Calculated properties

| formula | symmetry | functional | m_e* [m_0] |
|---|---|---|---|
| C2H6Ag2N12 | C2/c | r²SCAN+rVV10 | 14.00 |
| SrCa2PbCl8 | P2/m | r²SCAN+rVV10 | 1.30 |